Computed values

formula & system & functional & shortest N–Ru bond length between adsorbate and surface [angstrom] & longest nitrogen-hydrogen bond length in the adsorbate [angstrom] \\
\hline
NH3/Ru(10-15) with 1.8 acac nm⁻² preadsorbed & 1.69 nm² cell, acac: acetylacetonate & rev-vdW-DF2 & 2.19 & 1.03 \\